First-principles data

| Crystal | Symmetry | Theory | Result |
|---|---|---|---|
| monoclinic Al2La3Si4 | C2/m | DFT (r2SCAN) | absorption of a small sphere in water (400 to 700 nm) 13 μm²/μm³; absorption of a small sphere in water (700 to 1350 nm) 5.0 μm²/μm³ |
| orthorhombic Ge2NiPt3 | Ibam | DFT (r2SCAN) | interband ε2 (3 eV) 14; interband ε2 (5 eV) 9.2 |
| double perovskite La2LiNbO6 | - | DFT (r2SCAN) | electron mass (along b) 1.6 m_e; electron mass (at 11° from the normal to the ab plane) 3.4 m_e; electron mass (at 11° from a) 5.7 m_e |
| Na3LiPa2Se6 | C2/m | r2SCAN+rVV10 | electron density of states mass 12 m_e; effective density of conduction states at 300 K 1.1e+21 per cm³; distance to the next conduction band of its spin 0.00 eV; hole density of states mass 31 m_e; effective density of valence states at 300 K 4.3e+21 per cm³; distance to the next valence band of its spin 1.84 eV |
| hexagonal Fe3Nb2Sn | P63/mmc | DFT (r2SCAN) | absorption of a small sphere in water (400 to 700 nm) 13 μm²/μm³; absorption of a small sphere in water (700 to 1350 nm) 4.6 μm²/μm³ |
| monoclinic CaAl4O7 (CA2) | C2/c | DFT (r2SCAN) | distance to the next valence band 0.00 eV |
| orthorhombic Ga2S3 (gallium sesquisulfide) | Imm2 | DFT (r2SCAN) | mean Bader charge (Ga) 1.32 e; mean Bader charge (S) -0.88 e |
| monoclinic MoPt2Rh6 | C2/m | DFT (r2SCAN) | interband ε2 (0.5 eV) 239; interband ε2 (0.75 eV) 144; interband ε2 (1 eV) 100; interband ε2 (1.25 eV) 72; interband ε2 (1.5 eV) 60; interband ε2 (2 eV) 37 |
| orthorhombic TiW5 | Cmmm | DFT (r2SCAN) | interband ε2 (0.5 eV) 52; interband ε2 (0.75 eV) 63; interband ε2 (1 eV) 44; interband ε2 (1.25 eV) 39; interband ε2 (1.5 eV) 32; interband ε2 (2 eV) 24 |
| tetragonal Cl4Cs2I2Te | I4/mmm | hybrid DFT (HSE06) | calculated band gap 2.20 eV |
| triclinic Bi10Ca2O17 | P1 | r2SCAN+rVV10 shifted to the HSE06 gap | onset of direct absorption at 1 per μm 3.51 eV; calculated onset above band gap 0.04 eV; onset of direct absorption at 10 per μm 3.83 eV; direct absorption at 589 nm 0.00 per μm; efficiency of an ideal solar cell 0.5 μm thick by direct absorption 1.2 % |
| Rb4Ru2OCl10 | I4/mmm | r2SCAN+rVV10 | hole mass (in the ab plane) 2.4 m_e |